Compound & System & Functional & Remark & Result \\
\hline
methyl-terminated amorphous SiO$_{2}$ with residual OH (2.8 Si-CH$_{3}$ and 1.4 OH per nm²), a model of SiOCH & reaction O-[C5H15N2Si]* + Ru(EtCp)2 → O-Ru(EtCp)* + [C5H15N2Si]EtCp (Ru(EtCp)2 = bis(ethylcyclopentadienyl)ruthenium) at a full inhibitor layer of tris(dimethylamino)(methyl)silane (bound by SiMe(NMe2)3 + H* → SiC5H15N2* + C2H7N; 0.7 per nm²), in-plane cell area 1.45 nm², pressure of the gas 10 Pa & transition-state theory on ωB97M-V//r²SCAN+rVV10 & not checked against measurements; from a constrained structure, not a true saddle; one patch of a glass that a learned potential made; the final products' energy is unknown; the slab may have a lower form; with estimated vibrations & log10 of the site-normalised net rate (s⁻¹) at 150 °C, parallel reactions not considered -44.2; log10 of the site-normalised net rate (s⁻¹) at 250 °C, parallel reactions not considered -36.0; log10 of the site-normalised net rate (s⁻¹) at 350 °C, parallel reactions not considered -30.4 \\
clean Ru(0001) surface & reaction Hf(NMe2)4 → C8H23HfN4* + H* (by C-H scission; Hf(NMe2)4 = tetrakis(dimethylamido)hafnium) at a full inhibitor layer of trichloro(propyl)silane (bound by Si(nPr)Cl3 → SiC3H7Cl* + 2 Cl*; 1.3 per nm²), in-plane cell area 1.57 nm², pressure of the gas 10 Pa & transition-state theory on optB88-vdW//r²SCAN+rVV10 & not checked against measurements; assumes that the H is carried off; with estimated vibrations & log10 of the site-normalised net rate (s⁻¹) at 150 °C, parallel reactions not considered 4.1; log10 of the site-normalised net rate (s⁻¹) at 250 °C, parallel reactions not considered 4.0; log10 of the site-normalised net rate (s⁻¹) at 350 °C, parallel reactions not considered 3.1 \\
clean W(110) surface & reaction [C5H7O2]* + HfCp(OMe)3 → OMe* + [C5H7O2]Hf(C5H5)(OMe)2* (HfCp(OMe)3 = (cyclopentadienyl)trimethoxohafnium) at a full inhibitor layer of acetylacetone (enol) (bound by Hacac → C5H7O2* + ½ H2; 2.7 per nm²), in-plane cell area 1.48 nm², pressure of the gas 10 Pa & transition-state theory on optB88-vdW//r²SCAN+rVV10 & not checked against measurements; the product can fall back, so it assumes a further step that takes 1 s; with estimated vibrations & log10 of the site-normalised net rate (s⁻¹) at 150 °C, parallel reactions not considered -27.1; log10 of the site-normalised net rate (s⁻¹) at 250 °C, parallel reactions not considered -25.5; log10 of the site-normalised net rate (s⁻¹) at 350 °C, parallel reactions not considered -24.5 \\
amorphous Si$_{3}$N$_{4}$, surface groups: 4.3 NH$_{2}$/nm² + 4.3 NH/nm² & reaction WF6 → WF5* + F* (opening one of the surface's Si-N bonds), in-plane cell area 1.16 nm², pressure of the gas 10 Pa & transition-state theory on r²SCAN+rVV10 & this method missed its lab check on sticking probabilities; a higher saddle may lie on the way; an unconfirmed saddle; its edge-sharing tetrahedra may be unusually reactive; one patch of a glass that a learned potential made; the adsorbed molecule has a nearly broken bond; the product can fall back, so it assumes a further step that takes 1 s; the slab has a lower form; with estimated vibrations & log10 of the site-normalised net rate (s⁻¹) at 150 °C, parallel reactions not considered 4.2; log10 of the site-normalised net rate (s⁻¹) at 250 °C, parallel reactions not considered 2.6; log10 of the site-normalised net rate (s⁻¹) at 350 °C, parallel reactions not considered 0.2; log10 of the site-normalised net rate (s⁻¹) at 450 °C, parallel reactions not considered -1.5 \\